We ran PBEsol on HfTiSi2 (P21/m) and found that its density of states within about 0.2 eV of the Fermi energy is 0.272 states/eV per atom.

When a (0 0 1) slab of B33 NiZr (Cmcm) (slab thickness = 8.1 Å) is calculated with PBE, the density of states within about 0.2 eV of the Fermi energy is 0.982 states/eV per atom.

When a (0 0 1) slab of W2Ta (Fmmm) (slab thickness = 6.8 Å) is calculated with PBE, the density of states within about 0.2 eV of the Fermi energy is 0.880 states/eV per atom.

We ran LDA on a (0 1 0) slab of ordered Zr0.5Ti0.5Si2 (Amm2) (slab thickness = 3.6 Å) and found that its density of states within about 0.2 eV of the Fermi energy is 0.964 states/eV per atom.

We ran PBEsol on Nb2CN (Imm2) and found that its density of states within about 0.2 eV of the Fermi energy is 0.519 states/eV per atom and its ⟨v_F⟩ is 3.373 10⁵ m/s.

We ran PW91 on a (0001) slab of SnMo3 (P63/mmc) (slab thickness = 7.0 Å) and found that its density of states within about 0.2 eV of the Fermi energy is 0.644 states/eV per atom.

When CuZrSiAs (P4/nmm) is calculated with WC, the density of states within about 0.2 eV of the Fermi energy is 0.174 states/eV per atom.

When a (0 1 0) slab of Sn2CuAu (Imm2) (slab thickness = 5.3 Å) is calculated with r2SCAN, the density of states within about 0.2 eV of the Fermi energy is 0.579 states/eV per atom.

As measured, MnAlGe (P4/nmm) has an ordered moment of 1.7 μB (Cu2Sb type, for Mn, M(I) site). When C38-type manganese aluminum germanide is calculated with PBEsol, the density of states within about 0.2 eV of the Fermi energy is 0.575 states/eV per atom, the spin polarization around the Fermi energy is -46.94 % and the largest on-site spin moment is 1.783 μB.

We ran PBEsol on the (100) surface of IrCoNiSi6 (Imm2) (3.8 Å film) and found that its density of states within about 0.2 eV of the Fermi energy is 0.525 states/eV per atom.

We ran r2SCAN on a (0 1 0) slab of NbZr2CN2 (Imm2) (slab thickness = 9.1 Å) and found that its density of states within about 0.2 eV of the Fermi energy is 0.338 states/eV per atom.

When a (1 0 0) slab of InAg (C2/m) (slab thickness = 14.3 Å) is calculated with WC, the density of states within about 0.2 eV of the Fermi energy is 0.330 states/eV per atom.